formula  system  theory  remark  result
reaction Al(N(CH3)2)2* → Al(N(CH3)2)* + N(CH3)2* on Al-terminated γ-TiAl(110)  -  RPBE//rev-vdW-DF2  -  activation barrier relative to the adsorbed reactant 0.98 eV
the reaction Ta(N(CH3)2)4* → Ta(N(CH3)2)3* + N(CH3)2* on Si-terminated TaSi2(10-12)  -  rev-vdW-DF2  this method missed its lab check  activation barrier relative to the adsorbed reactant 0.54 eV
loss of one H atom from adsorbed CH2CH(O)CHC to the Ir(111) surface, leaving CHCH(O)CHC* and H*  -  RPBE//rev-vdW-DF2  -  activation barrier relative to the adsorbed reactant 0.84 eV
loss of one H atom from adsorbed CH3CH2CH2CH3 to the Rh(211) surface, leaving CH3CH2CH2CH2* and H*  -  optB88-vdW//rev-vdW-DF2  the same calculation in rev-vdW-DF2 missed its lab check  activation barrier relative to the adsorbed reactant 0.63 eV; TS energy vs. gas-phase reactant -0.13 eV
loss of one N atom from adsorbed CH3N to the Cu(111) surface, leaving CH3* and N*  -  RPBE//rev-vdW-DF2  -  activation barrier relative to the adsorbed reactant 2.20 eV
reaction Al(CH3CH(CH2)CH3)2(N(CH3)2)* → Al(CH3CH(CH2)CH3)(N(CH3)2)* + CH3CH(CH2)CH3* on Al-terminated Al3Ta(110)  -  RPBE//rev-vdW-DF2  the saddle is mainly another motion than the bond's breaking; the top lies below the separated reactants or products  activation barrier relative to the adsorbed reactant -0.08 eV; TS energy vs. gas-phase reactant -0.27 eV
breakdown of CH2CCC already adsorbed on Ni/Si-terminated NiSi(111) into CH2C* and C2*  -  rev-vdW-DF2  this method missed its lab check; the surface itself rearranges; the barrier may be far too high, as the path may not begin at the reactant's lowest pose  activation barrier relative to the adsorbed reactant 2.04 eV
CCCH(O)O* → HCOO* + C2* on Mo(321)  -  RPBE//rev-vdW-DF2  -  activation barrier relative to the adsorbed reactant 0.30 eV
reaction Ru(cymene)(chd)* → Ru(cymene)* + chd* on Ru(10-15)  chd: 1,3-cyclohexadiene, cymene: p-cymene  RPBE//rev-vdW-DF2  -  activation barrier relative to the adsorbed reactant 0.23 eV; TS energy vs. gas-phase reactant -1.82 eV
reaction Al(CH3CH(CH2)CH3)(N(CH3)2)* → Al(CH3CH(CH2)CH3)* + N(CH3)2* on Al/Sc-terminated Al3Sc(111)  -  optB88-vdW//rev-vdW-DF2  the same calculation in rev-vdW-DF2 missed its lab check  activation barrier relative to the adsorbed reactant 0.73 eV
the reaction CH3NCH* → CH3N* + CH* on Si-terminated Mo3Si(110)  -  rev-vdW-DF2  this method missed its lab check  activation barrier relative to the adsorbed reactant 0.93 eV
CH3OH(ads) → CH3O(ads) + H(ads) on TiN(100) with mixed N/Ti termination  -  optB88-vdW//rev-vdW-DF2  the same calculation in rev-vdW-DF2 missed its lab check  activation barrier relative to the adsorbed reactant 0.41 eV; TS energy vs. gas-phase reactant -0.38 eV
reaction Co(tmeda)* → Co* + tmeda* on Si-terminated CoSi2(111) precovered with 16.1 Si per nm²  1.12 nm² cell, tmeda: tetramethylethylenediamine  RPBE//rev-vdW-DF2  the top lies below the separated reactants or products  activation barrier relative to the adsorbed reactant 0.47 eV; reverse activation energy relative to the separately adsorbed products -0.41 eV; ΔE_a,app (covered − clean), with gas-phase reference states 0.73 eV
dissociation of adsorbed SiCl3N(CH3)2 into SiCl2N(CH3)2* and Cl* on Si-terminated NiSi2(111)  -  optB88-vdW//rev-vdW-DF2  the same calculation in rev-vdW-DF2 missed its lab check  activation barrier relative to the adsorbed reactant 0.84 eV; TS energy vs. gas-phase reactant 0.09 eV
COOH* → CO* + OH* on W(110)  -  rev-vdW-DF2  this method missed its lab check  activation barrier relative to the adsorbed reactant 0.38 eV
reaction IrF3(a) → IrF2(a) + F(a) on IrSi(011), Si termination, b < a < c axis convention  -  rev-vdW-DF2  this method missed its lab check; further bonds break past the saddle  activation barrier relative to the adsorbed reactant 0.13 eV